amorphous Ga-Zn oxide (Ga:Zn = 5:1), O atom (bonded to 3 Ga; 3.36 Å from the defect) at an O vacancy (charge +2; the missing O was bonded to 3 Ga; nearest metals Ga at 1.8 Å, Ga at 2.4 Å, Ga at 2.6 Å, Ga at 2.9 Å and Ga at 3.3 Å) by HSE06 on r²SCAN geometries (remark: such values missed their lab check; a learned potential made the glass; includes a lasting rearrangement of the glass) → ¹⁷O QCC (C_Q) 5.67 MHz
amorphous In-Ga-O with In:Ga = 1:2, O atom (bonded to 1 In and 2 Ga; 2.43 Å from the defect) at an O vacancy holding two H (charge +2; as one H on metal and a hydroxyl; the missing O was bonded to 1 In and 2 Ga; nearest metals Ga at 1.9 Å, In at 2.2 Å, Ga at 2.5 Å, Ga at 2.8 Å and Ga at 3.6 Å) by r²SCAN (remark: such values missed their lab check; a learned potential made the glass) → ¹⁷O QCC (C_Q) -3.29 MHz, EFG tensor asymmetry 0.83
amorphous Ga2O3, O atom (bonded to 3 Ga; 3.14 Å from the defect) at an O vacancy holding two H (charge 0; as two H on metals; the missing O was bonded to 3 Ga; nearest metals Ga at 1.7 Å, Ga at 2.1 Å, Ga at 2.9 Å, Ga at 3.2 Å and Ga at 3.5 Å) by r²SCAN (remark: such values missed their lab check; a learned potential made the glass) → ¹⁷O QCC (C_Q) -5.01 MHz, EFG tensor asymmetry 0.81
amorphous In-Zn-O with In:Zn = 1:5, O atom (bonded to 4 Zn; 3.55 Å from the defect) at interstitial H (charge +1; as a hydroxyl; nearest metals Zn at 2.2 Å, Zn at 2.4 Å, Zn at 2.5 Å, Zn at 2.6 Å and Zn at 3.0 Å) by LAK on r²SCAN geometries (remark: such values missed their lab check; a learned potential made the glass; includes a lasting rearrangement of the glass) → ¹⁷O QCC (C_Q) 1.96 MHz
amorphous In-Ga-Zn oxide (In:Ga:Zn = 2:1:1), O atom (bonded to 2 In and 2 Zn; 2.67 Å from the defect) at an O vacancy with one H 2.1 Å away (charge -1; as H on metal; the missing O was bonded to 2 Ga and 1 Zn; the metals nearest to the vacant site are Ga at 1.6 Å, Zn at 1.9 Å, Ga at 1.9 Å, Ga at 2.7 Å and Zn at 3.4 Å) by HSE06 on r²SCAN geometries (remark: such values missed their lab check; a learned potential made the glass; it may ionize in a larger cell; metals trap two of the electrons, and in HSE06 such forms are almost never as stable as charge +1) → ¹⁷O QCC (C_Q) -3.68 MHz
amorphous Ga-Zn oxide (Ga:Zn = 1:1), O atom (bonded to 2 Ga and 2 Zn; 3.59 Å from the defect) at an O vacancy (charge 0; the missing O was bonded to 1 Ga and 2 Zn; nearest metals Zn at 1.4 Å, Ga at 1.7 Å, Zn at 1.9 Å, Ga at 3.1 Å and Ga at 3.4 Å) by LAK on r²SCAN geometries (remark: such values missed their lab check; a learned potential made the glass) → ¹⁷O QCC (C_Q) 2.24 MHz
amorphous mixed oxide of indium, gallium and zinc in the atomic proportions 1:4:1, O atom (bonded to 1 In, 2 Ga and 1 Zn; to 1 In, 1 Ga and 1 Zn without the defect; 2.41 Å from the defect) at interstitial H (charge -1; as H on metal; nearest metals Zn at 1.7 Å, Zn at 1.7 Å, Ga at 2.6 Å, Ga at 3.1 Å and In at 3.3 Å) by r²SCAN (remark: such values missed their lab check; a learned potential made the glass; usually not the lowest form at this charge) → ¹⁷O QCC (C_Q) 4.75 MHz, EFG tensor asymmetry 0.71
amorphous In-Zn-O with In:Zn = 1:2, O atom (bonded to 1 In and 3 Zn; 3.06 Å from the defect) at an O vacancy holding two H (charge 0; as two H on metals; the missing O was bonded to 1 In and 3 Zn; nearest metals Zn at 1.9 Å, Zn at 2.0 Å, In at 2.1 Å, Zn at 2.7 Å and Zn at 2.9 Å) by HSE06 on r²SCAN geometries (remark: such values missed their lab check; a learned potential made the glass) → ¹⁷O QCC (C_Q) 1.55 MHz